{"formula": "Cd3SeTe3Zn", "sg": "#160", "xc": "Stillinger-Weber (force field)", "lowest optical phonon at the zone centre (negative if imaginary) [cm⁻¹]": 38.15}
{"formula": "Ge3Si", "sg": "#12", "case": "-2% (001) biaxial strain", "xc": "Tersoff (force field)", "lowest optical phonon at the zone centre (negative if imaginary) [cm⁻¹]": 112.4}
{"formula": "MgO2Zn", "sg": "#42", "xc": "DFT (PBEsol)", "lowest optical phonon at the zone centre (negative if imaginary) [cm⁻¹]": 107.2, "mean electronic relative permittivity": 3.800, "long-wavelength refractive index (mean over directions)": 1.949}
{"formula": "NbS4Sb", "sg": "#187", "xc": "rVV10", "lowest optical phonon at the zone centre (negative if imaginary) [cm⁻¹]": 19.80}
{"formula": "CdMgS4Zn2", "sg": "#6", "xc": "PET-OMAD-S+D3(BJ) (machine-learned potential)", "lowest optical phonon at the zone centre (negative if imaginary) [cm⁻¹]": 44.47}
{"formula": "CGe7", "sg": "#146", "xc": "DFT-LDA", "lowest optical phonon at the zone centre (negative if imaginary) [cm⁻¹]": 84.54}
{"formula": "C4Si3Ti", "sg": "#160", "xc": "DFT (PBEsol)", "lowest optical phonon at the zone centre (negative if imaginary) [cm⁻¹]": 107.7}
{"formula": "ilmenite sodium antimonate", "sg": "#148", "case": "-1.2% (0001) biaxial strain", "xc": "PET-OMAD-S (machine-learned potential)", "lowest optical phonon at the zone centre (negative if imaginary) [cm⁻¹]": 145.5}
{"formula": "NbTi", "sg": "#65", "xc": "DFT (PBEsol)", "lowest optical phonon at the zone centre (negative if imaginary) [cm⁻¹]": 75.31}
{"formula": "Ag5Li3O4", "sg": "#12", "xc": "r2SCAN meta-GGA", "lowest optical phonon at the zone centre (negative if imaginary) [cm⁻¹]": -189.2}
{"formula": "orthorhombic LaScO3", "sg": "Pnma", "case": "+4.5% uniaxial strain along [100]", "xc": "DFT (PBEsol)", "lowest optical phonon at the zone centre (negative if imaginary) [cm⁻¹]": 86.35}
{"formula": "CdHgSSe", "sg": "R3m", "xc": "revPBE+D3(BJ)", "lowest optical phonon at the zone centre (negative if imaginary) [cm⁻¹]": 18.90}
{"formula": "HfO8TiZr2", "sg": "#71", "xc": "DFT (PBE)", "remark": "doubtful", "lowest optical phonon at the zone centre (negative if imaginary) [cm⁻¹]": 45.28}
{"formula": "As2B3GaN2", "sg": "#156", "xc": "PET-OMAD-S (machine-learned potential)", "lowest optical phonon at the zone centre (negative if imaginary) [cm⁻¹]": 104.6}
{"formula": "NiAs-type NbS", "sg": "P63/mmc", "case": "+3% biaxial strain in the (0001) plane", "xc": "r2SCAN meta-GGA", "lowest optical phonon at the zone centre (negative if imaginary) [cm⁻¹]": 146.0}
{"formula": "AsGa6P2Sb3", "sg": "#25", "xc": "DFT (PBEsol)", "lowest optical phonon at the zone centre (negative if imaginary) [cm⁻¹]": 42.07}